DFT results

When the reaction SiH4(g) + Cl* → H* + SiH3Cl(g) (exchange with a surface group; the two bonds swap partners) at a surface Si atom on Cl-covered Si(001)-2×1, strained by −1.5% in its plane (2.29 nm² cell) is calculated with r²SCAN+rVV10, the bond distance of the new H-Si bond in the product state is 1.49 Å.